Calculated properties

With r2SCAN, we obtain for Cu₂GaAlSe₄ (101) (I4̄, No. 82) (top layer Se, then Al, Se and Ga, from the bulk band edges) an electron affinity (EA) of 4.30 eV.